| formula | system | functional | remark | thermochemical onset at 0 K [eV] |
|---|---|---|---|---|
| gas-phase ion-pair formation e⁻ + c-C4H2F4 → C4HF4⁺ (SMILES FC1(F)[C]=CC1(F)F) (rearranged) + H⁻ + e⁻ | parent molecule: 3,3,4,4-tetrafluorocyclobutene | r2SCAN-D4//ωB97X-D3(BJ) | not checked against measurements | 11.59 |
| Br-atom loss on electron ionization of gaseous CrO₂Br (products: CrO₂⁺ + Br + 2 e⁻) | - | B2GP-PLYP-D3(BJ)//ωB97X-D3(BJ) | not checked against measurements; spin-contaminated | 12.19 |
| electron-impact ion-pair formation from gas-phase GaClI₂ giving GaClI⁺ and I⁻ | - | B2GP-PLYP-D3(BJ)//ωB97X-D3(BJ) | not checked against measurements | 7.63 |
| gas-phase dissociative ionization e⁻ + tmeda → (CH3)2NCH2CH2N(CH2)CH3 + H⁺ + 2 e⁻ | parent molecule: tetramethylethylenediamine | ωB97M-V//ωB97X-D3(BJ) | - | 17.30 |
| F⁺ + La + 2e⁻ channel in the electron ionization of gas-phase LaF | - | ωB97M-V//ωB97X-D3(BJ) | not checked against measurements; includes a large, rough spin-orbit shift; spin-contaminated; an atom's spin-orbit lowering may be too small | 24.09 |
| InCl + O⁻ channel of DEA to gaseous InOCl | - | CCSD(T)//ωB97X-D3(BJ) | not checked against measurements | 0.84 |
| negative-ion formation pathway Ir(SiH₃) + e⁻ → SiH₃⁻ + Ir in the gas phase | - | CCSD(T)//ωB97X-D3(BJ) | not checked against measurements | 1.71 |
| dissociative electron attachment to gas-phase GaF₂Cl yielding GaF₂⁻ + Cl | - | PBE0-D3(BJ)//ωB97X-D3(BJ) | not checked against measurements | 1.26 |